Sr2CoSbO6 (C2/m); r2SCAN+U; electron density of states mass 11 m_e; effective density of conduction states at 300 K 8.8e+20 per cm³; distance to the next conduction band of its spin 0.00 eV; hole mass 1.1 m_e; hole density of states mass 2.3 m_e; effective density of valence states at 300 K 8.6e+19 per cm³
TlRu(HF2)F4 (P1); r2SCAN meta-GGA; mean Bader charge (Tl) 0.94 e; mean Bader charge (Ru) 2.19 e; mean Bader charge (H) 0.74 e; mean Bader charge (F) -0.65 e
tetragonal Sr₄YTe₅ (I4/m, No. 87); r2SCAN+rVV10; reflectance (450 nm) 23 %; reflectance (550 nm) 17 %; reflectance (633 nm) 14 %; reflectance (650 nm) 14 %
monoclinic Ca₃Al₂P₄ (C2/c, No. 15); r2SCAN meta-GGA; field gradient Vzz (Al) 0.67 ×10²¹ V/m²; field gradient's asymmetry (Al) 0.35; quadrupole coupling size (Al) 2.38 MHz; highest NQR line (Al) 0.697 MHz
Mo5Pt4 (I4/mmm); r2SCAN meta-GGA; states at the Fermi level per eV per atom of its element (Mo 4d) 0.92; states at the Fermi level per eV per atom of its element (Pt 5d) 0.39
monoclinic Ba₂Ir₂Si₂B (C2/m, No. 12); r2SCAN meta-GGA; mean interband ε2 from 800 to 2500 nm 14
tetragonal Ba₂CaPd₃Sb₄ (P-4m2, No. 115); r2SCAN+rVV10; bulk modulus 66 GPa
orthorhombic RhPdAuSn (Pmmm, No. 47); r2SCAN meta-GGA; mean interband ε2 from 800 to 2500 nm 53
orthorhombic BaLaCuS₃ (Pnma, No. 62); r2SCAN+rVV10; mean Bader charge (Ba) 1.48 e; mean Bader charge (La) 1.88 e; mean Bader charge (Cu) 0.42 e; mean Bader charge (S) -1.26 e
monoclinic AgPtTeO₆ (C2/c, No. 15); r2SCAN meta-GGA; bulk modulus 110 GPa
monoclinic Mn₂Sb₃Te (Pm, No. 6); r2SCAN meta-GGA; electrons per atom (filled shells, Mn 3d) 5.5; band centre from the Fermi level (filled shells, Mn 3d) -3.31 eV; electrons per atom (filled shells, Sb 5s) 1.8; band centre from the Fermi level (filled shells, Sb 5s) -9.31 eV; electrons per atom (filled shells, Sb 5p) 3.5; band centre from the Fermi level (filled shells, Sb 5p) -2.84 eV
monoclinic CsRbMoO₄ (P2₁/m, No. 11); r2SCAN meta-GGA; quadrupole coupling size (Rb) 14.6 MHz; highest NQR line (Rb) 7.90 MHz; field gradient Vzz (Mo) 3.91 ×10²¹ V/m²; field gradient's asymmetry (Mo) 0.02; quadrupole coupling size (Mo) 2.08 MHz; highest NQR line (Mo) 0.624 MHz
monoclinic AgZnBr₃ (C2/m, No. 12); r2SCAN+rVV10; hole density of states mass 4.6 m_e; effective density of valence states at 300 K 2.5e+20 per cm³; distance to the next valence band 0.00 eV
Ca2LaRhO6 (P21/c); r2SCAN meta-GGA; electrons per atom (filled shells, La 5d) 1.3; band centre from the Fermi level (filled shells, La 5d) -3.19 eV; electrons per atom (filled shells, La 4f) 0.3; band centre from the Fermi level (filled shells, La 4f) -2.10 eV; electrons per atom (filled shells, Rh 4d) 6.6; band centre from the Fermi level (filled shells, Rh 4d) -4.25 eV
orthorhombic IrCu₂Al₄ (Cmmm, No. 65); r2SCAN meta-GGA; interband ε2 (3 eV) 18; interband ε2 (5 eV) 9.1
rhombohedral Zr₃Ru₄Sn (R-3m, No. 166); r2SCAN + SOC; valence spin splitting 0.00 meV; valence spin splitting coefficient α 0.00 eV Å; conduction spin splitting 0.00 meV; conduction spin splitting coefficient α 0.00 eV Å